We ran PBE+U on europium lead germanide (Eu5PbGe5) [P-6m2, No. 187] and found that its largest spin moment on one atom is 6.780 μB.
We ran revPBE on platinum cobalt nickel silicide (PtCoNiSi6) [Imm2, No. 44] (remark: doubtful: it includes the strain energy of another functional's geometry) and found that its formation energy is -0.4 eV/atom.
When tin silicide (Sn5Si3) [P1, No. 1] ((001) biaxial strain, ε = -0.8%) is calculated with SevenNet-0 (machine-learned potential), the volume is 27 Å³/atom.
We ran DFT (r2SCAN) on cesium potassium magnesium selenide (CsKMgSe2) [P-4m2, No. 115] (at a pressure of 3 GPa) and found that its mean electron effective mass is 0.43 m_e.
We ran DFT-PBE on goethite (FeHO2) [Pnma, No. 62] ((010) biaxial strain, ε = +2%) and found that its net magnetic moment is 0.0 μB/atom.
We ran PET-OMat-S (machine-learned potential) on vanadium aluminum nitride (V3Al2N) [P4132, No. 213] and found that its shear modulus (Hill average) is 115.6 GPa, its Young's modulus (Hill average) is 287.4 GPa, its elastic constant C11 is 319.4 GPa, its elastic constant C12 is 119.6 GPa, its elastic constant C44 is 127.5 GPa and its Poisson's ratio (Hill average) is 0.243.
We ran GFN1-xTB (tight binding) on Si2CGe [P3m1] (-1.2% uniaxial strain along [0001]) and found that its volume is 17 Å³/atom.
We ran revPBE on AgC2FeO6 [R-3, No. 148] (remark: not the ground state; doubtful: it includes the strain energy of another functional's geometry) and found that its formation energy is -1.1 eV/atom.
When AuCd [P-6m2] is calculated with DFT (r2SCAN), the density of states within about 0.2 eV of the Fermi level is 0.292 states/eV per atom, the shear modulus (Hill average) is 18.04 GPa, the Young's modulus (Hill average) is 50.54 GPa, the elastic constant C11 is 85.99 GPa, the elastic constant C12 is 71.30 GPa and the elastic constant C13 is 100.0 GPa.
We ran hybrid DFT (HSE06) on an ultrathin sheet of Sb2Se2Te (remark: doubtful) and found that its ionization energy is 5.4 eV.
When Br3Cs2I3Sn2 [Pmmm, No. 47] is calculated with WC (remark: doubtful: it includes the strain energy of another functional's geometry), the formation energy is -1.2 eV/atom.
We ran MACE-MPA-0 (machine-learned potential) on lithium nickel gallium chloride (LiNiGaCl6) [P-31c, No. 163] (remark: not the ground state) and found that its volume is 20 Å³/atom.